InGaZnO4 (amorphous, low density, 4.75 g/cm³), O atom (bonded to 1 In and 2 Ga; 3.77 Å from the defect) at interstitial H (charge +1; as a hydroxyl; nearest metals Zn at 2.4 Å, In at 2.5 Å, Zn at 2.6 Å, Ga at 3.3 Å and Ga at 3.7 Å) by LAK on r2SCAN geometries (remark: such values missed their lab check; a learned potential made the glass) => ¹⁷O C_Q 5.53 MHz